First-principles data

4H-carborundum (#186), defect pair of a native C interstitial and P on the C site, at the h site of C, total magnetic moment 0 μ_B for q = +1 and 1 μ_B for q = 0 | r²SCAN (remark: may be a broken-symmetry spin state; it has rearranged away from the named sites; such values missed their lab check) | PL FWHM (0 K, hole capture, initial charge 0) 0.33 eV
oxygen monovacancy in the near-interface region of HfO2/SiO2 on (001) Si0.5Ge0.5 under Si-matched in-plane strain, 0.3 Å into the Si0.5Ge0.5 from interface 1, the upper (001) face of Si0.5Ge0.5 against SiO2, total charge 0, reaction: Si-Si + H2O → Si-OH + H-Si | HSE06 (remark: one path at one site in one model; the molecule starts bonded to another atom; not checked against measurements) | relative energy of the initial state (zero: separated neutral site and H2O gas molecule) -1.45 eV
(0001)-oriented wurtzite-phase ZnO, surface-hydroxylated to 5.6 bridging OH groups/nm², Cl atom (in Cl2HSi; bonded to Si; Cl-Si 2.11 Å) of reacted SiHCl3 (split into Cl2HSi (on O) and Cl (on Zn)), surface concentration Γ = 0.92 nm⁻² | r²SCAN ΔSCF on r²SCAN+rVV10 geometries (remark: its lab check passed, but had no case like this; the slab has an unscreened polarization field; the slab's own field lowers the top's lines by roughly 0.2 eV against the substrate's; other products may be lower) | Cl 2p3/2 BE (vs. E_vac of the adsorbate-free surface, one-point calibration to experiment) 203.35 eV
polar Pca2_1 ZrO2(001) slab between the N faces of two WN(0001) electrodes shorted together, monodomain ferroelectric 8 cation layers thick, NiAs-phase WN strained to be commensurate with it, sharp interfaces, zero of polarization at cubic fluorite | PBEsol with a finer k-mesh on r²SCAN+rVV10 geometries (remark: the same calculation in r2SCAN+rVV10 missed its lab check; the electrode is strained by up to 6.8%; an electrode reconstructed; includes any change in the interface's bonding) | electron barrier change ΔΦn upon polarization switching (away from the electrode minus toward it) -1.96 eV
amorphous Si3N4 with 4.3 F and 4.3 NH per nm², etch step (*N)SiF3 + CH3F(g) → *N(CH3) + SiF4(g) (CH3F breaking the last Si-N back bond; once the site has reacted with 2 HF), at the Si that starts bonded to F at 1.57, F at 1.58, F at 1.58 and N at 1.67 Å, whose 1.67 Å bond breaks, 1.16 nm² cell | r²SCAN+rVV10 (remark: its edge-sharing tetrahedra may be unusually reactive; one patch of a glass that a learned potential made; one site of one small amorphous model; the surface is metastable, as it has a lower form) | ZPE contribution to the overall reaction energy (reactants and products both separated) 0.02 eV
amorphous In-Ga-Zn-O (In:Ga:Zn = 1:2:1), Ga atom (bonded to 4 O; 2.09 Å from the defect) at an O vacancy with one H 3.9 Å away (charge -1; as H on metal; the missing O was bonded to 2 Ga and 1 Zn; the metals nearest to the vacant site are Ga at 1.3 Å, Ga at 2.1 Å, In at 2.1 Å, Ga at 3.3 Å and Ga at 3.4 Å) | r²SCAN (remark: not checked against measurements; a learned potential made the glass; metals trap two of the electrons, and in HSE06 such forms are almost never as stable as charge +1; without the cell's charged background, about 0.2 eV higher per unit of positive charge; with the core hole its sign may differ) | Ga 1s BE shift (initial state only) vs. mean Ga BE of the defect-free film -0.34 eV | initial-state ΔBE(Ga 1s) vs. the same atom without the defect -0.17 eV
polar Pca2_1 Hf0.5Zr0.5O2(001) slab between the O faces of two RuO2(100) electrodes shorted together, 8 cation planes thick, ordered alloy, rutile RuO2 strained to fit the film, abrupt single-domain model, polarization counted from cubic fluorite, with 1/2 N added for each outermost cation at its top interface, polarized away from the top interface | PBEsol on r²SCAN+rVV10 geometries (remark: not checked against measurements; an energy is sensitive to spin; the reference film became distorted at an interface; includes any change in the interface's reconstruction) | energy change on adding nitrogen to the stoichiometric interface from N2 at 0 K, no correction applied 2.15 eV per N added
MgZnO2 in space group Pmc2₁ doped to 2.6×10²¹ cm⁻³ with In on the Zn sublattice (12.5% of sites), atomically ordered alloy, neutral dopants on a regular lattice, r2SCAN cell of the dopant-free crystal, SOC off | LAK on r²SCAN geometries (remark: the same calculation in HSE06 missed its lab check) | calculated Eg(doped) − Eg(undoped), taken between host-like band edges -0.277 eV
polar orthorhombic (Pca21) ZrO2 with Y on 6.25% of the cation sites and Mo on 3.12% of the cation sites, stress-free, one quasi-random Zr29Y2MoO64 cell, single domain, axis 1 the long one and 3 along the polarization as counted from fluorite | r²SCAN+rVV10 (remark: not checked against measurements) | piezoelectric stress constant e33 -1.88 C/m² | piezoelectric stress constant e31 -2.18 C/m² | piezoelectric stress constant e32 -2.15 C/m² | piezoelectric stress constant e15 -0.29 C/m² | piezoelectric stress constant e24 0.77 C/m²
extra Fe atom in organosilicate glass (SiCOH) with CH2 as a quarter of its bridges, lowest-energy site per supercell, averaged over supercells | DD-PBE0 on r²SCAN geometries (remark: not checked against measurements; the glass is a bond-switching model) | (2+/+) charge transition level above the VBM 3.87 eV | (+/0) charge transition level above the VBM 4.26 eV | (0/−) charge transition level above the VBM 6.82 eV
adsorbate-free GaSb(110), etch step *SbH2 + *SbH → *Sb + SbH3(g) (SbH3 forming from SbH2 and a neighbouring SbH; once the site has reacted with 3 HBr), computational cell spanning 1.58 nm² in the surface plane | RPBE//r²SCAN+rVV10 (remark: not checked against measurements; the initial surface may have a lower form; the path doesn't form the gaseous product) | reaction barrier height 1.28 eV
Ge(110) covered by 1 ML H (one per top Ge atom), etch step (*Ge)(*GeH)GeI2 + I(g) → (*Ge)GeI3 + *GeH• (I• breaking the Ge-Ge chain bond; once the site has reacted with 1 HI), simulation cell with a 1.36 nm² cross-section parallel to the surface | RPBE//r²SCAN+rVV10 (remark: not checked against measurements; other bonds change too; without the halogen atom's spin-orbit coupling) | reaction energy relative to the separated reactants -2.08 eV